PW6B95-D3(BJ)//ωB97X-D3(BJ) predicts that the gas-phase oxidative addition Ru(cod)(CO)2 + NH3 → RuH(NH2)(cod)(CO)2 (cod: 1,5-cyclooctadiene) (remark: the same calculation in ωB97M-V missed its lab check on transition metals' reaction enthalpies) has an enthalpy change from reactants to products at 298 K of 13.8 kJ mol⁻¹.

DLPNO-CCSD(T)/CBS//B3LYP-D4 plus ωB97M-V/SMD solvation predicts that the wet-etch step in which HF in water breaks the Si-C bond of the SiC or SiCO model cluster Si(OH)F2-CH2SiH3 (3 further explicit waters, etchant at 1 mol/L, associative path) (remark: this method missed its lab check) has a maximum Gibbs energy rise from the reactants or any minimum to a later transition state at 25 °C of 156.4 kJ mol⁻¹ and a log10 of the reaction rate per bond in 1/s from the Eyring equation at 25 °C with 1 M etchant of -14.6.

r2SCAN predicts that a fluorine atom occupying an oxygen lattice site in ferroelectric orthorhombic hafnium oxide (on the 4a site with 3 Hf + 1 O neighbours at a mean 2.21 Å) has a number of unpaired spins in charge state +1 of 0.0, a number of unpaired spins in charge state 0 of 1 and a number of unpaired spins in charge state -1 of 0.0.

rev-vdW-DF2//r2SCAN+rVV10 predicts that a neutral B atom on Ge's site in hydrogen-passivated germanium (001) surface with 2×1 periodicity (1.28 nm² cell) (remark: r2SCAN+rVV10 missed its lab check) has an E_seg, 9th → 1st (outermost) layer (negative if favorable) of -0.17 eV, an E(layer 2) − E(layer 9) of 0.09 eV, an energy of the atom in the third layer between the dimer rows relative to the ninth layer of 0.31 eV, a ΔE(9→3) under a dimer row, negative when favorable of -0.03 eV, a segregation energy to the 4th atomic layer from the 9th, between the dimer rows (negative = energetically favored) of 0.22 eV and a segregation energy to the 4th atomic layer from the 9th, under a dimer row (negative = energetically favored) of -0.10 eV.

HSE06 ΔSCF on r2SCAN geometries predicts that an O atom (neighbours Ga at 1.81 Å (which has 4 O), Ga at 1.83 Å (4 O), In at 2.18 Å (6 O)) in low-density a-InGaZnO4 model with ρ = 5.53 g·cm⁻³ (defect-free, quenched sample 5) (remark: not checked against measurements; a learned potential made the glass) has an O 1s XPS binding energy shift vs. the mean over O atoms in the defect-free film of -0.13 eV.

CCSD(T)//ωB97X-D3(BJ) gives the gas-phase ion-pair formation e⁻ + Zn(allyl)Cl → ZnCl⁻ + allyl⁺ + e⁻ (remark: not checked against measurements) a thermochemical onset at 0 K of 8.59 eV.

r2SCAN on HSE06 geometries predicts that a zirconium atom occupying an aluminum lattice site in sapphire (alumina) (charge -1, spin 1, about C3 symmetry, nucleus: O with 3 Al at 1.78 to 1.91 Å and 1 Zr at 2.12 Å, 2.12 Å from the atom with the most spin, mean of 3 alike) has a nuclear quadrupole coupling constant of ¹⁷O of 2.43 MHz and a N↑ − N↓ in the atom's Voronoi cell of 0.103 electrons.

ωB97M-V//ωB97X-D3(BJ) predicts that the gas-phase dissociative electron attachment e⁻ + Ru(iPrCp) → Ru⁻ + iPrCp (remark: not checked against measurements; an atom's spin-orbit lowering may be too small) has a thermochemical onset at 0 K of 2.35 eV.

DD-r2SCAN gives a vacancy of O in HfSiO4 [I41/amd] (net spin 1 μB at charge +1 and 0 μB at charge 0) (remark: one charge is never the lowest (negative U); such values missed their lab check) a vertical transition energy for radiative electron capture, initial charge state +1 of 3.14 eV, a vertical photoionization energy for electron emission from charge state 0 of 6.16 eV, a vertical luminescence energy for valence-band hole capture, initial defect charge 0 of 2.42 eV and a vertical hole photoionization energy of the defect in charge state +1 of 5.44 eV.

HSE06 ΔSCF on r2SCAN+rVV10 geometries predicts that a surface Si atom (bonded to O and 2 Ge, and to O of the adsorbate; 0.9 Å below the adsorbate-free surface's top heavy atom) beside reacted O2 (inserted into a surface Si-Si bond) on (100) surface of Si0.5Ge0.5 with each dimer capped by OH at silicon and H at germanium, the groups alternating sides along the row (coverage 0.82 per nm²) (remark: one random arrangement of the alloy; other products may be lower) has an E_B(Si 2p3/2) (adsorbate-free surface E_vac = 0, calibrated to one experimental line) of 105.32 eV and a Si 2p3/2 binding energy shift relative to the substrate peak of 1.58 eV.

RPBE gives the Al adatom on Al-terminated D023 Al3Zr(112) (ideal cut, lowest-energy termination) (remark: not checked against measurements) an E_f^eff at 300 °C (relative to stoichiometric bulk) of 0.49 eV.

HSE06 predicts that a Ga atom (bonded to 1 H at 1.55 Å, 1 O at 1.87 Å and 2 As at 2.43 to 2.44 Å; 0.6 Å into the GaAs from the interface) in a stack of HfO2 on the Ga-terminated GaAs(001) surface (remark: one small model of the interface) has a ground-state Ga partial charge from intrinsic atomic orbitals of 0.43 e.

HSE06 gives a sodium atom occupying an indium lattice site in bixbyite indium oxide [Ia-3] (on the 24d site with 6 O neighbours at a mean 2.19 Å, with the pure elements as reservoirs) (remark: not checked against measurements) a formation energy for E_F in the middle of the band gap of 3.95 eV, a ground-state defect charge for E_F − E_V = E_g/2 of 0.00 e, an E_f(q = +2, E_F = E_VBM) of 2.56 eV, an E_f(q = +1, E_F = E_VBM) of 2.71 eV, an E_f(q = 0, E_F = E_VBM) of 3.95 eV and an E_f(q = -2, E_F = E_VBM) of 7.08 eV.

HSE06+D3(BJ)//r2SCAN+rVV10 gives a 4-atom Ni cluster on a free monolayer of MoS2, with one top S in 16 missing (lowest form found, unreacted with the surface) (remark: the same calculation in r2SCAN+rVV10 missed its lab check; each separated part has a vacancy of its own) an E_b = [n E_adatom/slab − E_cluster/slab − (n − 1) E_slab]/n of -0.72 eV and an energy cost of dividing into two surface-bound clusters with 2 and 2 atoms of 0.47 eV.

rev-vdW-DF2//r2SCAN+rVV10 predicts that the reaction HCOOH → O2CH* + H* (by O-H scission) on bare Mo(110) (1.12 nm² cell) (remark: r2SCAN+rVV10 missed its lab check on barriers) has an activation energy E_a referenced to the adsorbed state of 0.60 eV and a transition-state energy referenced to the reactants at infinite separation of -1.10 eV.

RPBE predicts that zirconium diboride [P6/mmm] (AlB2-type structure, in shear on (11-22) along [11-2-3], other stresses relaxed) (remark: past the first instability in r2SCAN) has a shear stress based on instantaneous area at a shear strain γ of 21% of 32.9 GPa, a shear stress based on instantaneous area at a shear strain γ of 24.5% of 37.0 GPa, a shear stress based on instantaneous area at a shear strain γ of 28% of 40.4 GPa, a shear stress based on instantaneous area at a shear strain γ of 31.5% of 42.7 GPa, a shear stress based on instantaneous area at a shear strain γ of 35% of 43.4 GPa and a shear stress based on instantaneous area at a shear strain γ of 38.5% of 41.9 GPa.